First-principles data

formula  space group  functional  bulk modulus [GPa]
Na₃ICl₂  Cmcm, orthorhombic  PBE  15
C15 Pt₂Eu  -  r2SCAN  146
Al₂CoNiO₆  R3, rhombohedral  r2SCAN+U  232
La3V4O12  Pmm2  PBE  185